At the r²SCAN level, Ti₇C₂N₅ (C2/m) (C2/m atomic arrangement with 48% mixed pairs) (remark: doubtful: it includes the strain energy of another functional's geometry) shows a formation energy of -1.74 eV per atom. At the PET-OMat-S (machine-learned potential) level, CoRu₂Ni (P3m1) shows a formation energy of 0.12 eV per atom. At the PBE+U level, Ni2FeNbO6 (R3) shows a formation energy of -1.98 eV per atom. According to PBE+U, CdCo₂B₂O₇ (R3c) has a formation energy of -1.89 eV per atom.